Simulation summary

We ran r2SCAN+rVV10 on Sr₆Se₅S (space group C2/m, No. 12) and found that its principal EFG component V_zz at the S site is 0.029 ×10²¹ V/m², its quadrupole asymmetry parameter for sulfur is 0.10, its size of the S NMR quadrupolar coupling C_Q is 0.049 MHz and its highest NQR transition frequency for S is 0.025 MHz.

When the Hf-Sn compound HfSn₂ (space group Cmcm, No. 63) is calculated with r2SCAN, the ρλ along the worst axis is 47.8 ×10⁻¹⁶ Ω m².